DFT results

Formula & Symmetry & Theory & Remark & Harmonic average of the effective mass of holes over crystal directions [mₑ] \\
\hline
orthorhombic WSnO5 & Pmc2_1, no. 26 & RPBE & doubtful & 3.176 \\